crystal  symmetry  system  functional  result
HfSi₃C₃Sn  R3m, #160  -  vdW-DF-cx  E_f 0.02 eV/atom
AlNiTi  Amm2, #38  uniaxially strained by +3% along [010]  DFT-LDA  maximum first-shell bond length around nickel 2.868 Å; mean transverse normal strain -0.622 %
magnesium metagermanate (MgGeO₃)  R3̄, #148  in the unit cell of MgTiO₃  DFT (PBE)  electron band mass 0.31 m_0
Ge₂SbScTe₅  P3m1, #156  uniaxially strained by -1% along [11̄00]  HSE06 hybrid DFT  theoretical direct band gap 0.629 eV